DFT results

## Cs2ScCl5 in P4/mmm
PBEsol results
stiffness matrix element C33: 54.35 GPa
stiffness matrix element C44: 6.21 GPa
Poisson's ratio (Voigt–Reuss–Hill average): 0.254
isotropic aggregate VP: 2.735 km/s
speed of sound (shear waves, polycrystal): 1.570 km/s
Debye characteristic temperature from elastic data: 160.1 K

## C₃Mo₂Ta₄ in #156
HSE06 results
stiffness matrix element C33: 531.3 GPa
stiffness matrix element C44: 137.6 GPa
Poisson's ratio (Voigt–Reuss–Hill average): 0.265
isotropic aggregate VP: 6.118 km/s
speed of sound (shear waves, polycrystal): 3.461 km/s
Debye characteristic temperature from elastic data: 484.6 K